Calculations on Hf3SiN [Cmcm] with r2SCAN, from the optical spectrum yield a Drude plasma frequency of 3.57 eV.